According to r²SCAN+D3(BJ), HfPtSe4 in C2/m, #12 ((100) plane strained biaxially by -0.5%) has an energy relative to the unstrained cell of 0.519 meV/atom and a mean in-plane stress, positive in tension of -0.636 GPa.
According to optB88-vdW, wurtzite CdS in P63mc has a lowest optical phonon at the zone centre (negative if imaginary) of 38.67 cm⁻¹.
According to rev-vdW-DF2, AlGaInP3 in Cm, #8 ((100) plane strained biaxially by -1.6%) has a mean electron effective mass of 0.35 m_e.
At the DFT (PBEsol) level, TaVO5 in I4mm shows a lattice constant a of 5.098 Å, a lattice constant c of 9.174 Å, a density of 4.343 g/cm³ and a mean distance to the nearest neighbour of 1.801 Å.
At the DFT (r2SCAN) level, GeN8Si5 in Pm, #6 ((001) plane strained biaxially by +3%) (remark: doubtful) shows an energy relative to the unstrained cell of 26.62 meV/atom.
At the DFT (PBE) level, PtRuNi2Si4 in Pm (+1.6% biaxial strain in the (001) plane) shows a volume of 13.7 Å³/atom.
As measured, GaAs (zincblende, F-43m) has a band gap of 1.4 eV. At the HSEsol level, wurtzite gallium(III) arsenide in P6_3mc, #186 (remark: doubtful: the result may owe much to the strain of another method's geometry) shows a theoretical smallest direct gap of 0.917 eV.
According to optB88-vdW, CGa2O in P3m1, #156 has a density of states within about 0.2 eV of the Fermi level of 0.136 states/eV per atom.
According to MACE-MPA-0+D3(BJ) (machine-learned potential), La4N2Te3 in Pnnm, #58 has a bulk modulus of 49 GPa.
As measured, LiNbO3 (R3c) at ambient pressure has a smallest direct gap of 3.8 eV (single crystal, optical absorption). According to HSE06@PBE, paraelectric LN (external pressure of 5 GPa) has a theoretical smallest direct gap of 4.597 eV.
At the hybrid DFT (HSE06) level, a 2D form of chromium sulfur bromide (uniaxially strained in-plane by +2.4%, normal to a shortest lattice vector, remaining dimensions unchanged) shows an ionization energy of 7.13 eV.
At the DFT-LDA level, Se4SnZr in P2/m, #10 ((100) plane strained biaxially by -3%) shows a volume of 23.6 Å³/atom.
According to PW91, tantalum dioxide in Fm-3m, #225 (external pressure of 6 GPa) has a density of states within about 0.2 eV of the Fermi level of 1.355 states/eV per atom and a mean Fermi velocity of 1.896 10⁵ m/s.
As measured, KF (Fm-3m) has a band gap of 11.0 eV (NaCl structure, approximate value). According to DFT-LDA, NaCl-type potassium fluoride (remark: doubtful) has a theoretical band gap of 6.39 eV.
According to DFT (PBEsol), HfN2Ta in R3m, #160 has a density of 11.73 g/cm³, a mean distance to the nearest neighbour of 2.048 Å, a lattice constant a of 3.388 Å, a lattice constant c of 16.55 Å and a mean distance from the Ta site to its 4 nearest neighbours of 2.046 Å.
According to rev-vdW-DF2, InN2Sc in P4/mmm, #123 has an energy relative to the Amm2 order of 19.30 meV/atom.